formula	system	method	remark	initial-state Zn 1s core-level shift (CLS) from the mean Zn binding energy in the defect-free film [eV]	initial-state ΔBE(Zn 1s) vs. the same atom without the defect [eV]
InGaZnO₄ (amorphous, low density, 5.24 g/cm³)	Zn atom (bonded to 4 O; 3.49 Å from the defect) at an O vacancy (charge 0; the missing O was bonded to 2 Ga and 1 Zn; nearest metals Ga at 1.4 Å, Ga at 1.6 Å, Zn at 2.2 Å, Ga at 3.3 Å and In at 3.3 Å)	r2SCAN meta-GGA	not checked against measurements; a learned potential made the glass; with the core hole its sign may differ	0.20	0.04